Task: estimate the GAM result for neutral O at an interstitial site (O(i)) in Cs2KCdF6 in C2/m (supercell size: 30 atoms).
Answer: mean density of states in a window of roughly ±0.4 eV centred on EF 0.758 states/eV per atom

Q: What does SOGGA give for a neutral Pt monovacancy (V(Pt)) (site 3 of 4) in SrPt4ZnSb in P-1 (supercell size: 42 atoms)?
A: The mean density of states in a window of roughly ±0.4 eV centred on EF is 0.376 states/eV per atom.

Q: What does HSE03 give for a neutral Ag monovacancy (V(Ag)) in BaMgAg in I4/mmm (supercell size: 30 atoms)?
A: The mean density of states in a window of roughly ±0.4 eV centred on EF is 0.715 states/eV per atom.

Q: What does r2SCAN meta-GGA give for a neutral Pt-on-Zr antisite (Pt(Zr)) in MgZr2Pt2 in P4/mbm (supercell size: 30 atoms)?
A: The mean density of states in a window of roughly ±0.4 eV centred on EF is 0.625 states/eV per atom.

Task: estimate the r2SCAN meta-GGA result for a neutral Al vacancy in Ti5Ru4Al in P4/mmm (40-atom cell).
Answer: mean density of states in a window of roughly ±0.4 eV centred on EF 0.415 states/eV per atom

Q: What does DFT-LDA give for a neutral N vacancy (2-fold site) in In4Al2N3P3 in Cm (36-atom cell)?
A: The mean density of states in a window of roughly ±0.4 eV centred on EF is 0.162 states/eV per atom.

Q: What does HSE12 give for the neutral Sb self-interstitial (Sb(i)) in BaMoSbO6 in P312 (supercell size: 27 atoms)?
A: The mean density of states in a window of roughly ±0.4 eV centred on EF is 0.001 states/eV per atom.

Task: estimate the HSE06 hybrid DFT result for a neutral Ge-on-Si antisite (Ge(Si)) (site 5 of 7) in GeSi7C7Sn in Cm (supercell size: 48 atoms).
Answer: mean density of states in a window of roughly ±0.4 eV centred on EF 0.068 states/eV per atom

Q: What does optPBE-vdW give for Cd substituting for Al (next to 8 Cu and 4 Mn) in MnCu4ZnAl2 in P4/mmm (1 in 8)?
A: The mean density of states in a window of roughly ±0.4 eV centred on EF is 0.394 states/eV per atom, the spin polarisation in the vicinity of the Fermi level is -24.48 %, the total magnetic moment per cell is 12.85 μ_B and the highest spin magnetic moment among all atomic sites is 3.196 μ_B.

Task: estimate the GGA-PBEsol result for substitutional Li on the Mg site (Li(Mg)) in MgScZnIn in F-43m (substituted fraction x = 1/8).
Answer: mean density of states in a window of roughly ±0.4 eV centred on EF 0.364 states/eV per atom

Task: estimate the HSE06 hybrid DFT result for substitutional Ge on the C site (Ge(C)) (site 2 of 4) in TiNb7Al4C4 in P3m1 (25% Ge-doped).
Answer: mean density of states in a window of roughly ±0.4 eV centred on EF 0.356 states/eV per atom

Q: What does vdW-DF3-opt1 give for V5Ga2Si in Fmmm?
A: The mean density of states in a window of roughly ±0.4 eV centred on EF is 0.628 states/eV per atom.

Task: estimate the HSE06 hybrid DFT result for Hf substituting for La (3-fold site) in La5Ru2Zn in Fmmm (1 in 20).
Answer: mean density of states in a window of roughly ±0.4 eV centred on EF 0.761 states/eV per atom

Q: What does WC give for Zr4AlN2 in Cmcm?
A: The mean density of states in a window of roughly ±0.4 eV centred on EF is 0.420 states/eV per atom.

Task: estimate the MS-B86bl result for Sc3CoAg2 in Cmmm.
Answer: mean density of states in a window of roughly ±0.4 eV centred on EF 0.721 states/eV per atom

Task: estimate the WC result for Zr2PdZn2 in P4/mbm.
Answer: mean density of states in a window of roughly ±0.4 eV centred on EF 0.803 states/eV per atom